formula  symmetry  system  theory  work function [eV]
TiAl3  -  (111) film, about 11 Å thick, with Co for the outermost Al  r2SCAN meta-GGA  4.11
trigonal Pd7Ag2 intermetallic  P-31m  (10-10) surface plane, 8.3 Å thick  DFT (PBEsol)  4.81